Calculated properties

We ran optB88-vdW//rev-vdW-DF2 on CO-precovered Ru(0001) (7.9 CO per nm²) with adsorbed Ru(CO)$_{2}$ (1.02 nm² cell) (remark: the same calculation in rev-vdW-DF2 missed its lab check on clean surfaces; an adsorbed state may be short-lived; a ligand is bound by another atom than usual) and found that its coverage-induced change in adsorption energy from the clean surface (positive if weaker) is 0.95 eV.
We ran optB88-vdW//rev-vdW-DF2 on HCOOH on Rh(111) at an initial Cp coverage of 1.3 nm⁻² (1.57 nm² cell) (remark: the same calculation in rev-vdW-DF2 missed its lab check on clean surfaces; an adsorbed state may be short-lived; the clean surface's cell may differ in width) and found that its coverage-induced change in adsorption energy from the clean surface (positive if weaker) is 0.04 eV.
When HCOO on acac-precovered Ir(111) (1.9 acac/nm²) (1.61 nm² cell, acac: acetylacetonate) is calculated with optB88-vdW//rev-vdW-DF2 (remark: the same calculation in rev-vdW-DF2 missed its lab check on clean surfaces; the clean surface's cell may differ in width), the coverage-induced change in adsorption energy from the clean surface (positive if weaker) is -0.12 eV.
We ran r²SCAN+rVV10//rev-vdW-DF2 on Al(CH3)3 adsorbed on Mo(110) precovered with 2.3 (Cp) per nm² (1.75 nm² cell) (remark: the same calculation in rev-vdW-DF2 missed its lab check on clean surfaces; an adsorbed state may be short-lived; it may split as it lands; the clean surface's cell may differ in width) and found that its coverage-induced change in adsorption energy from the clean surface (positive if weaker) is 0.25 eV.
We ran RPBE//rev-vdW-DF2 on SiH$_{2}$I$_{2}$ adsorbed on Si-terminated Mo$_{3}$Si(110) precovered with 7.4 Br per nm² (1.35 nm² cell) (remark: the same calculation in rev-vdW-DF2 missed its lab check on clean surfaces; an adsorbed state may be short-lived; it may split as it lands; it binds differently on the clean surface) and found that its coverage-induced change in adsorption energy from the clean surface (positive if weaker) is 1.20 eV.
When Si$_{2}$Cl$_{6}$ on Ni/Si-terminated NiSi(111) with 1.9 dmap nm⁻² preadsorbed (1.54 nm² cell, dmap: 1-dimethylamino-2-propoxide) is calculated with r²SCAN+rVV10//rev-vdW-DF2 (remark: the same calculation in rev-vdW-DF2 missed its lab check on clean surfaces; the layer has a lower arrangement that the search missed; the clean surface's cell may differ in width), the coverage-induced change in adsorption energy from the clean surface (positive if weaker) is 0.00 eV.
When NbF$_{5}$ adsorbed on Si-terminated NbSi$_{2}$(10$\bar{1}$2) precovered with 16.9 Nb per nm² (1.53 nm² cell) is calculated with r²SCAN+rVV10//rev-vdW-DF2 (remark: the same calculation in rev-vdW-DF2 missed its lab check on clean surfaces; the surface itself rearranges; an adsorbed state may be short-lived; it may split as it lands; a ligand has nearly left the adsorbed molecule; the layer has a lower arrangement that the search missed; the layer is metastable), the coverage-induced change in adsorption energy from the clean surface (positive if weaker) is -4.83 eV.